First-principles data

LDA predicts that an anatase cell of 16 TiO₂ units in which lanthanum replaces 2 of the titanium atoms and 1 oxygen atom is missing (minimum-energy configuration among those sampled, fully optimized, Pm symmetry, axes as in undistorted anatase, ordered a ≤ b) (remark: the same calculation in r2SCAN+rVV10 missed its lab check; the anatase cell is partly reconstructed; functionals give different space groups; the cell is polar, so this may be a frozen ferroelectric's response) has a fraction of the c-axis ionic permittivity due to the soft mode of 0.13.